Relaxed structures from a DFT study of these cases:
- a Si vacancy with added 3 H near the interface of nitrided SiO2 on 4H-SiC(11-20)
- a Si vacancy near the interface of nitrided SiO2 on 4H-SiC(11-20)

They can include metastable forms and reference structures, such as a clean host or a free molecule. Learned potentials proposed many of the starting structures, and made any amorphous part.

A periodic cell (C68H7N12O60Si106, charge +2, net moment 1 μB), relaxed in r2SCAN:
253
Lattice="10.6618 0 0 0 10.0772 0 0.2082 1.0451 27.3764" pbc="T T T"
Si 2.63 0.183 0.595
C 2.723 2.143 0.562
Si 0.947 2.895 0.631
Si 8.012 0.412 0.727
Si 9.948 5.4 0.681
Si 6.192 7.831 0.708
C 6.298 9.703 0.702
Si 6.269 2.868 0.781
Si 4.586 5.301 0.774
Si 0.927 7.856 0.771
N 7.854 2.163 0.911
N 6.21 4.62 0.9
N 0.872 4.657 0.854
N 4.619 7.052 0.908
N 10.003 7.15 0.903
N 1 9.619 0.853
C 0.039 2.143 2.134
C 8.931 4.682 2.127
C 3.614 9.674 2.13
Si 0.07 0.255 2.167
Si 5.371 0.279 2.195
C 5.346 2.162 2.247
Si 3.58 2.76 2.198
Si 8.911 2.792 2.172
C 3.579 4.657 2.22
Si 1.816 5.289 2.198
Si 7.162 5.301 2.195
C 1.869 7.169 2.222
C 7.199 7.187 2.156
Si 3.64 7.769 2.203
Si 8.973 7.815 2.179
C 8.958 9.715 2.162
Si 2.714 0.235 3.705
Si 8.064 0.265 3.731
C 2.691 2.134 3.729
Si 0.916 2.768 3.716
C 0.93 4.661 3.75
Si 9.818 5.299 3.721
Si 0.951 7.81 3.749
Si 6.292 7.815 3.727
C 0.934 9.703 3.743
C 6.282 9.707 3.731
C 8.061 2.167 3.754
Si 6.269 2.784 3.758
C 6.28 4.677 3.762
Si 4.49 5.291 3.756
C 4.512 7.191 3.767
C 9.825 7.2 3.754
Si 0.055 0.257 5.276
Si 5.389 0.257 5.264
C 0.047 2.15 5.279
C 5.378 2.152 5.293
Si 3.597 2.768 5.268
Si 8.936 2.779 5.283
C 3.599 4.657 5.293
C 8.934 4.668 5.279
Si 1.822 5.29 5.277
Si 7.16 5.3 5.285
C 1.835 7.187 5.291
C 7.169 7.194 5.281
Si 3.613 7.814 5.281
Si 8.943 7.817 5.281
C 3.609 9.703 5.268
C 8.941 9.705 5.284
Si 8.049 0.261 6.812
C 2.713 2.151 6.825
C 8.045 2.155 6.835
Si 0.938 2.775 6.808
Si 6.268 2.78 6.816
C 0.936 4.663 6.826
C 6.27 4.668 6.833
Si 4.492 5.294 6.817
Si 9.825 5.298 6.81
C 4.497 7.19 6.829
C 9.829 7.192 6.829
Si 0.943 7.815 6.812
Si 6.27 7.819 6.803
C 0.942 9.703 6.832
C 6.273 9.705 6.815
Si 2.717 10.335 6.805
Si 1.827 5.295 8.347
Si 3.607 7.818 8.348
Si 8.938 7.815 8.35
Si 5.383 10.341 8.335
C 5.379 2.155 8.361
C 10.711 2.151 8.364
Si 3.603 2.778 8.355
Si 8.935 2.777 8.359
C 3.603 4.666 8.367
C 8.934 4.665 8.366
Si 7.16 5.299 8.356
C 1.832 7.19 8.355
C 7.163 7.194 8.352
C 3.606 9.707 8.365
C 8.941 9.703 8.371
Si 10.716 10.337 8.361
C 2.71 2.152 9.919
C 8.044 2.152 9.922
Si 0.934 2.774 9.89
Si 6.265 2.783 9.881
C 0.936 4.661 9.897
C 6.27 4.665 9.907
Si 4.497 5.295 9.887
Si 9.821 5.291 9.891
C 4.502 7.194 9.898
C 9.835 7.188 9.896
Si 0.951 7.815 9.875
Si 6.264 7.832 9.878
C 0.946 9.702 9.928
C 6.274 9.713 9.884
Si 2.718 10.339 9.896
Si 8.053 10.339 9.891
C 7.256 7.142 11.291
C 10.716 2.148 11.45
C 5.377 2.187 11.429
Si 3.591 2.782 11.447
C 3.614 4.664 11.438
Si 1.834 5.287 11.408
Si 7.147 5.286 11.442
C 1.84 7.196 11.408
Si 3.626 7.828 11.413
Si 8.975 7.823 11.434
Si 5.378 10.357 11.382
Si 8.932 2.768 11.451
C 8.929 4.654 11.458
C 3.603 9.719 11.466
C 8.964 9.706 11.463
Si 10.737 10.337 11.465
C 6.282 9.946 12.932
Si 8.058 10.342 12.938
Si 0.91 2.741 12.999
Si 6.246 2.789 12.986
C 0.939 4.643 12.969
C 6.273 4.689 13.039
Si 4.482 5.291 12.976
Si 9.848 5.282 12.957
C 4.385 7.135 12.986
C 9.903 7.188 12.965
Si 1.007 7.804 12.956
Si 2.732 10.358 13.019
C 2.685 2.166 13.069
C 8.036 2.156 13.055
C 0.963 9.69 13.1
H 6.707 7.543 13.914
N 10.608 2.022 14.338
N 5.231 2.2 14.306
N 2.012 7.126 14.255
N 3.507 4.674 14.356
Si 1.872 5.37 14.391
Si 3.575 7.864 14.432
N 8.997 9.589 14.431
Si 5.371 10.526 14.41
Si 9.021 2.775 14.547
Si 3.645 2.908 14.507
Si 7.261 5.33 14.508
N 7.408 7.074 14.482
Si 8.998 7.722 14.464
C 9.029 4.664 14.57
C 3.687 9.7 14.551
Si 10.712 10.38 14.592
H 8.444 9.871 15.252
H 3.159 10.061 15.444
O 6.433 10.165 15.586
O 0.964 5.134 15.737
H 8.454 2.24 15.81
O 6.478 4.833 15.842
O 9.764 7.1 15.765
H 3.968 6.125 15.881
O 4.133 7.112 15.931
O 3.149 2.559 16.035
Si 10.026 5.472 15.953
O 0.456 9.912 16.106
O 4.195 4.707 17.146
Si 6.389 10 17.176
Si 5.815 4.97 17.286
O 9.554 5.037 17.426
Si 3.322 3.353 17.459
Si 4.681 7.521 17.543
O 5.109 9.048 17.465
O 7.773 9.334 17.595
O 6.3 1.352 17.843
O 5.901 6.514 17.779
Si 0.565 9.983 17.759
O 0.459 1.462 18.125
O 1.891 3.636 18.109
O 6.439 3.929 18.314
O 1.983 9.392 18.267
O 3.432 7.283 18.497
O 4.191 2.554 18.566
O 10.08 9.173 18.571
Si 5.792 2.526 18.808
Si 9.875 5.022 19.022
Si 8.53 9.285 19.041
Si 0.959 2.684 19.051
O 0.433 6.052 19.326
Si 2.756 8.489 19.382
O 10.313 3.531 19.462
O 7.882 8.015 19.787
O 8.605 5.498 19.907
O 8.25 10.597 19.945
O 4.011 9.255 20.041
O 1.834 2.166 20.287
O 6.271 2.29 20.299
O 1.786 7.907 20.522
Si 0.651 6.784 20.768
Si 8.421 6.864 20.791
Si 7.211 1.177 21.023
O 9.891 7.417 21.227
Si 4.578 9.739 21.494
O 6.167 10.094 21.481
O 3.753 1.005 21.792
Si 2.367 1.821 21.767
O 1.027 5.699 21.901
O 7.446 6.624 22.036
O 8.071 1.944 22.148
O 1.188 0.96 22.472
O 4.291 8.549 22.538
O 2.686 3.147 22.635
O 9.691 4.101 22.643
O 7.011 4.211 22.93
Si 8.335 3.274 23.06
Si 0.182 5.14 23.179
Si 6.833 5.783 23.306
O 5.298 6.289 23.566
Si 4.934 7.864 23.86
O 10.176 6.356 23.972
O 6.383 8.527 24.056
Si 1.026 10.836 24.076
Si 2.334 3.383 24.202
O 1.222 4.536 24.242
O 10.136 10.723 24.432
O 1.915 9.58 24.52
O 8.591 2.794 24.587
O 7.691 5.973 24.671
O 1.657 2.053 24.819
O 8.881 8.258 25.034
O 7.561 10.526 25.003
O 3.619 3.744 25.09
Si 9.095 6.66 25.118
O 4.004 8.214 25.145
Si 8.897 1.331 25.2
Si 7.428 8.938 25.194
Si 2.849 9.172 25.776
Si 4.05 4.003 26.621
O 9.535 6.131 26.582
O 6.908 8.408 26.623
O 3.39 10.494 26.617
O 9.17 1.311 26.785
O 5.601 3.484 26.832
H 0.408 3.626 26.777
O 4.113 5.632 26.844
O 1.88 8.374 26.799
H 5.969 11.097 27.187

A periodic cell (C68H7N12O60Si106, charge +4, net moment 1 μB), relaxed in r2SCAN:
253
Lattice="10.6618 0 0 0 10.0772 0 0.2082 1.0451 27.3764" pbc="T T T"
C 2.728 2.127 0.546
Si 2.643 0.168 0.561
Si 0.946 2.87 0.608
Si 9.946 5.385 0.647
Si 8.024 0.399 0.701
Si 4.588 5.288 0.748
Si 0.94 7.833 0.742
Si 6.203 7.817 0.682
C 6.305 9.691 0.691
Si 6.269 2.855 0.756
N 0.87 4.632 0.85
N 7.85 2.148 0.908
N 6.209 4.605 0.893
N 4.632 7.037 0.905
N 10.018 7.131 0.896
N 1.018 9.596 0.858
C 0.044 2.122 2.127
C 8.942 4.664 2.115
C 7.207 7.17 2.145
C 3.618 9.656 2.124
Si 0.077 0.236 2.158
Si 5.38 0.264 2.182
C 5.352 2.145 2.24
Si 3.576 2.741 2.174
Si 8.908 2.776 2.158
C 3.589 4.638 2.209
Si 1.816 5.269 2.183
Si 7.165 5.288 2.177
C 1.877 7.148 2.216
Si 3.649 7.754 2.184
Si 8.985 7.799 2.162
C 8.963 9.697 2.152
Si 2.724 0.215 3.696
Si 8.073 0.246 3.721
C 2.702 2.114 3.72
C 8.068 2.147 3.748
Si 0.916 2.747 3.705
Si 6.269 2.766 3.75
C 0.942 4.637 3.744
Si 4.493 5.272 3.743
Si 9.821 5.28 3.706
C 9.833 7.177 3.745
Si 0.961 7.79 3.74
Si 6.304 7.797 3.714
C 0.942 9.679 3.742
C 6.286 9.687 3.725
C 6.293 4.657 3.754
C 4.52 7.17 3.762
Si 0.062 0.234 5.273
Si 5.396 0.236 5.263
C 0.057 2.127 5.275
C 5.386 2.13 5.293
Si 3.601 2.749 5.262
Si 8.941 2.758 5.277
C 3.614 4.637 5.287
C 8.949 4.646 5.271
Si 1.831 5.268 5.272
Si 7.169 5.281 5.277
C 1.845 7.164 5.287
C 7.177 7.173 5.274
Si 3.622 7.795 5.276
Si 8.954 7.797 5.272
C 3.615 9.682 5.265
C 8.945 9.683 5.28
C 2.724 2.131 6.824
C 8.054 2.129 6.831
Si 0.945 2.753 6.806
Si 6.277 2.756 6.817
C 0.952 4.64 6.824
C 6.283 4.644 6.828
Si 4.505 5.275 6.812
Si 9.839 5.274 6.803
C 4.509 7.171 6.83
C 9.842 7.167 6.821
Si 0.957 7.792 6.809
Si 6.283 7.796 6.799
C 0.948 9.68 6.831
C 6.277 9.683 6.819
Si 2.723 10.315 6.802
Si 8.054 10.314 6.81
Si 1.844 5.272 8.346
Si 7.178 5.276 8.343
C 7.173 7.17 8.348
Si 8.951 7.787 8.338
Si 5.385 10.31 8.343
C 5.389 2.13 8.377
C 10.72 2.126 8.362
Si 8.945 2.749 8.354
Si 3.612 2.763 8.355
C 3.623 4.65 8.367
C 8.95 4.636 8.359
C 1.852 7.168 8.358
Si 3.624 7.8 8.351
C 3.606 9.69 8.367
C 8.938 9.675 8.37
Si 10.712 10.312 8.357
C 8.048 2.115 9.919
C 2.72 2.153 9.925
Si 0.937 2.75 9.891
Si 6.281 2.766 9.888
C 0.96 4.635 9.901
C 6.292 4.658 9.91
Si 4.515 5.287 9.885
Si 9.847 5.255 9.88
C 4.533 7.183 9.926
C 9.848 7.152 9.885
Si 0.954 7.788 9.868
Si 6.313 7.774 9.883
C 0.926 9.678 9.925
C 6.276 9.664 9.914
Si 2.694 10.337 9.882
Si 8.046 10.302 9.891
N 7.278 7.1 11.269
Si 8.93 2.714 11.448
C 8.944 4.614 11.448
Si 1.86 5.265 11.415
Si 7.2 5.311 11.403
C 1.844 7.17 11.41
Si 8.95 7.738 11.393
Si 3.592 7.848 11.398
C 3.559 9.726 11.442
Si 5.328 10.327 11.376
C 10.711 2.104 11.451
C 5.384 2.153 11.467
Si 3.599 2.798 11.456
C 3.666 4.699 11.459
C 8.906 9.624 11.47
Si 10.697 10.284 11.468
Si 6.32 2.827 12.927
Si 9.887 5.208 12.947
C 9.861 7.106 12.937
C 6.144 9.549 12.934
Si 0.904 2.704 13.005
C 0.977 4.606 12.974
C 6.357 4.746 13.031
Si 4.564 5.362 13.001
C 4.606 7.345 12.97
Si 0.985 7.76 12.952
Si 7.985 10.195 12.975
Si 2.674 10.346 12.991
C 8.006 2.045 13.057
C 2.697 2.152 13.058
C 5.853 8.087 13.097
C 0.922 9.641 13.078
H 6.637 7.558 13.628
N 2.036 7.096 14.214
N 10.599 1.937 14.321
N 5.285 2.188 14.34
N 3.555 4.677 14.297
Si 1.926 5.361 14.404
N 8.93 9.445 14.435
Si 5.288 10.379 14.397
Si 3.581 2.947 14.491
Si 7.411 5.369 14.53
Si 8.934 7.491 14.486
Si 3.546 7.87 14.523
C 3.585 9.726 14.512
Si 9.028 2.686 14.55
C 9.104 4.563 14.569
Si 10.676 10.287 14.588
H 5.783 2.427 15.209
H 8.43 9.721 15.291
H 3.079 10.103 15.411
O 6.375 10.121 15.546
O 1.039 5.068 15.743
H 8.436 2.163 15.806
O 6.505 4.967 15.806
O 9.821 6.994 15.769
O 4.246 7.343 15.866
O 3.193 2.568 16.016
Si 10.103 5.367 15.982
O 0.438 9.846 16.086
O 4.19 4.716 17.11
Si 6.386 10.058 17.181
Si 5.771 5.088 17.255
O 9.597 4.918 17.425
Si 4.646 7.617 17.433
Si 3.345 3.378 17.47
O 7.788 9.397 17.547
O 6.359 1.503 17.639
O 5.119 9.16 17.567
O 5.883 6.62 17.729
Si 0.557 9.963 17.751
O 0.416 1.45 18.074
O 1.894 3.589 18.09
O 6.441 4.029 18.25
O 1.987 9.431 18.254
O 3.421 7.332 18.418
O 4.24 2.559 18.536
O 10.081 9.123 18.534
Si 5.85 2.597 18.727
Si 0.962 2.633 19.035
Si 9.89 4.965 19.038
Si 8.536 9.259 19.006
O 0.437 6.011 19.305
Si 2.759 8.495 19.352
O 10.337 3.484 19.497
O 7.878 7.976 19.713
O 8.604 5.459 19.881
O 8.276 10.566 19.917
O 3.989 9.266 20.043
O 1.856 2.083 20.241
O 6.352 2.286 20.191
O 1.777 7.897 20.475
Si 0.653 6.772 20.735
Si 8.416 6.841 20.743
Si 7.237 1.171 20.979
O 9.883 7.398 21.18
O 6.174 10.11 21.438
Si 4.587 9.746 21.476
Si 2.376 1.795 21.741
O 3.779 1.016 21.807
O 1.035 5.702 21.882
O 7.443 6.616 21.995
O 8.083 1.94 22.113
O 1.2 0.932 22.451
O 4.308 8.559 22.529
O 2.656 3.142 22.593
O 9.694 4.105 22.625
O 7.015 4.2 22.906
Si 8.342 3.268 23.029
Si 0.192 5.137 23.154
Si 6.84 5.774 23.267
O 5.308 6.282 23.547
Si 4.952 7.857 23.832
O 10.199 6.357 23.959
O 6.402 8.52 24.041
Si 1.034 10.819 24.05
Si 2.328 3.369 24.163
O 1.217 4.521 24.23
O 10.146 10.707 24.424
O 1.912 9.558 24.515
O 8.596 2.783 24.561
O 7.701 5.969 24.637
O 1.673 2.033 24.798
O 8.898 8.25 25.041
O 7.569 10.518 25.024
O 3.614 3.73 25.062
Si 9.103 6.65 25.083
O 4.028 8.2 25.135
Si 8.908 1.326 25.175
Si 7.443 8.926 25.175
Si 2.864 9.149 25.744
Si 4.051 3.991 26.58
O 9.53 6.114 26.564
O 6.917 8.389 26.611
O 3.402 10.471 26.607
O 9.19 1.319 26.773
O 5.598 3.469 26.82
H 0.399 3.602 26.761
O 4.109 5.618 26.831
O 1.909 8.349 26.792
H 5.986 11.078 27.167

A periodic cell (C68H7N12O60Si106, charge +4, net moment 1 μB), relaxed in r2SCAN:
253
Lattice="10.6618 0 0 0 10.0772 0 0.2082 1.0451 27.3764" pbc="T T T"
C 2.731 2.129 0.543
Si 2.645 0.17 0.561
Si 0.949 2.873 0.607
Si 8.025 0.399 0.701
Si 4.59 5.29 0.746
Si 9.951 5.387 0.652
Si 0.942 7.836 0.742
Si 6.205 7.818 0.68
C 6.308 9.692 0.689
Si 6.273 2.857 0.752
N 0.875 4.635 0.85
N 7.854 2.149 0.904
N 6.213 4.607 0.89
N 4.633 7.039 0.902
N 10.02 7.133 0.895
N 1.02 9.598 0.856
C 0.047 2.124 2.125
C 8.945 4.666 2.115
C 7.209 7.172 2.143
C 3.62 9.658 2.121
Si 0.08 0.238 2.156
Si 5.382 0.266 2.179
C 5.355 2.147 2.235
Si 3.579 2.743 2.172
Si 8.911 2.778 2.156
C 3.592 4.641 2.207
Si 1.82 5.272 2.183
Si 7.168 5.29 2.175
C 1.879 7.151 2.215
Si 3.651 7.756 2.183
Si 8.987 7.801 2.161
C 8.966 9.699 2.151
Si 2.726 0.218 3.694
Si 8.075 0.248 3.718
C 2.704 2.117 3.717
C 8.07 2.15 3.745
Si 0.918 2.75 3.703
Si 6.271 2.769 3.745
C 0.944 4.64 3.743
Si 4.496 5.275 3.742
Si 9.823 5.283 3.706
C 9.836 7.18 3.743
Si 0.964 7.792 3.739
Si 6.306 7.8 3.712
C 0.945 9.682 3.739
C 6.288 9.69 3.722
C 6.295 4.66 3.752
C 4.523 7.173 3.76
Si 0.065 0.238 5.271
Si 5.398 0.24 5.26
C 0.059 2.131 5.272
C 5.388 2.134 5.286
Si 3.603 2.752 5.259
Si 8.943 2.762 5.274
C 3.616 4.641 5.285
C 8.95 4.649 5.27
Si 1.833 5.271 5.271
Si 7.171 5.284 5.275
C 1.847 7.167 5.285
C 7.18 7.176 5.271
Si 3.624 7.798 5.274
Si 8.957 7.8 5.27
C 3.617 9.686 5.263
C 8.948 9.687 5.275
C 2.725 2.135 6.821
C 8.056 2.134 6.827
Si 0.947 2.757 6.804
Si 6.278 2.759 6.811
C 0.953 4.644 6.824
C 6.284 4.648 6.826
Si 4.506 5.279 6.811
Si 9.84 5.278 6.802
C 4.511 7.175 6.827
C 9.844 7.171 6.819
Si 0.959 7.797 6.808
Si 6.285 7.801 6.796
C 0.95 9.684 6.829
C 6.279 9.687 6.815
Si 2.725 10.319 6.801
Si 8.057 10.318 6.803
Si 1.844 5.276 8.346
Si 7.178 5.281 8.343
C 7.175 7.175 8.346
Si 3.627 7.805 8.349
Si 8.953 7.792 8.335
Si 5.388 10.315 8.34
C 5.39 2.134 8.364
C 10.72 2.131 8.36
Si 3.613 2.766 8.352
Si 8.946 2.754 8.351
C 8.95 4.641 8.359
C 3.623 4.654 8.366
C 1.854 7.172 8.356
C 3.608 9.694 8.367
C 8.941 9.68 8.36
Si 10.715 10.318 8.354
C 8.048 2.124 9.912
C 2.718 2.158 9.92
Si 0.936 2.753 9.892
Si 6.278 2.769 9.878
C 0.958 4.639 9.902
C 6.289 4.662 9.909
Si 4.512 5.291 9.887
Si 9.847 5.26 9.88
C 4.534 7.187 9.923
C 9.851 7.155 9.884
Si 0.957 7.795 9.865
Si 6.314 7.777 9.88
C 0.933 9.684 9.924
C 6.279 9.667 9.91
Si 2.699 10.343 9.884
Si 8.049 10.311 9.877
N 7.283 7.097 11.267
C 5.386 2.158 11.43
Si 8.924 2.718 11.448
Si 1.853 5.269 11.418
Si 7.199 5.307 11.4
C 1.846 7.177 11.407
Si 8.948 7.751 11.381
Si 3.595 7.858 11.394
C 8.917 9.631 11.438
C 3.561 9.732 11.449
Si 5.331 10.337 11.372
C 10.706 2.112 11.451
Si 3.596 2.792 11.458
C 8.943 4.625 11.454
C 3.658 4.701 11.458
Si 10.708 10.292 11.468
C 9.86 7.129 12.947
Si 1.009 7.778 12.949
C 6.16 9.562 12.935
Si 8.021 10.199 12.947
C 8.003 2.049 13.045
Si 0.904 2.711 13.007
Si 6.268 2.758 12.961
C 0.962 4.618 12.982
C 6.329 4.715 13.023
Si 9.874 5.229 12.955
Si 4.541 5.357 13.004
C 4.612 7.353 12.96
Si 2.686 10.362 13.014
C 2.683 2.162 13.057
C 5.853 8.106 13.092
C 0.922 9.655 13.102
H 6.63 7.566 13.601
N 2.049 7.098 14.21
N 10.587 1.964 14.33
N 5.261 2.14 14.274
N 3.559 4.662 14.304
Si 1.933 5.354 14.407
N 8.888 9.514 14.428
Si 5.314 10.481 14.375
Si 9.011 2.677 14.545
Si 3.659 2.902 14.487
Si 7.324 5.121 14.53
Si 9.13 7.752 14.492
Si 3.562 7.876 14.512
C 3.633 9.731 14.541
C 9.072 4.588 14.578
H 7.729 6.882 14.582
Si 10.617 10.316 14.606
H 7.546 9.87 15.214
H 3.106 10.104 15.429
O 6.537 10.068 15.534
O 1.004 5.105 15.735
H 8.421 2.194 15.814
O 6.472 4.989 15.85
O 9.806 7.053 15.781
O 4.261 7.295 15.838
O 3.172 2.559 16.002
Si 10.078 5.412 15.985
O 0.415 9.848 16.093
O 4.154 4.709 17.141
Si 6.404 10.031 17.236
Si 5.725 5.077 17.3
O 9.566 4.982 17.43
Si 4.618 7.606 17.401
Si 3.326 3.344 17.451
O 5.087 9.166 17.46
O 7.766 9.329 17.613
O 6.366 1.47 17.661
O 5.845 6.615 17.761
Si 0.534 9.968 17.757
O 0.365 1.449 18.084
O 1.877 3.567 18.077
O 6.419 4.012 18.267
O 1.973 9.466 18.274
O 3.378 7.353 18.37
O 4.225 2.524 18.52
O 10.079 9.11 18.556
Si 5.829 2.575 18.73
Si 0.936 2.634 19.029
Si 9.88 4.987 19.043
Si 8.545 9.245 19.059
O 0.435 6.022 19.312
Si 2.752 8.504 19.342
O 10.316 3.499 19.477
O 7.875 7.981 19.782
O 8.603 5.469 19.905
O 8.28 10.571 19.936
O 4.019 9.233 20.018
O 1.825 2.09 20.243
O 6.335 2.274 20.196
O 1.788 7.898 20.477
Si 0.664 6.773 20.746
Si 8.427 6.837 20.79
Si 7.228 1.17 20.991
O 9.898 7.398 21.206
O 6.169 10.104 21.443
Si 4.584 9.727 21.465
Si 2.361 1.786 21.733
O 3.755 0.989 21.772
O 1.042 5.694 21.886
O 7.46 6.607 22.04
O 8.072 1.939 22.124
O 1.187 0.927 22.451
O 4.307 8.544 22.521
O 2.664 3.124 22.593
O 9.693 4.097 22.623
O 7.011 4.191 22.929
Si 8.342 3.264 23.039
Si 0.193 5.128 23.156
Si 6.837 5.763 23.299
O 5.305 6.275 23.562
Si 4.95 7.853 23.834
O 10.19 6.341 23.962
O 6.4 8.517 24.037
Si 1.032 10.812 24.051
Si 2.332 3.359 24.162
O 1.222 4.513 24.225
O 10.147 10.695 24.428
O 1.917 9.555 24.51
O 8.608 2.778 24.568
O 7.695 5.957 24.669
O 1.671 2.027 24.798
O 8.896 8.242 25.035
O 7.571 10.514 25.02
O 3.617 3.724 25.06
Si 9.102 6.643 25.092
O 4.029 8.202 25.134
Si 8.912 1.318 25.179
Si 7.442 8.922 25.172
Si 2.865 9.15 25.744
Si 4.054 3.991 26.579
O 9.538 6.113 26.569
O 6.918 8.388 26.609
O 3.403 10.473 26.604
O 9.193 1.311 26.775
O 5.602 3.471 26.815
H 0.403 3.605 26.759
O 4.112 5.618 26.828
O 1.909 8.351 26.79
H 5.989 11.079 27.164
